When Ag3 Rh1 (Pm3̄m, no. 221) is calculated with PBE (remark: doubtful: it includes the strain energy of another functional's geometry), the mixing enthalpy (reference states: Rh and Ag, both in space group Fm3̄m) is 227.6 meV per atom.